First-principles data

crystal  space group  system  functional  softest optical mode frequency at q = 0 (negative if unstable) [1/cm]
NbP2  C2/m, No. 12  ε_[010] = +2.4%, uniaxial  GGA-PBEsol  160.8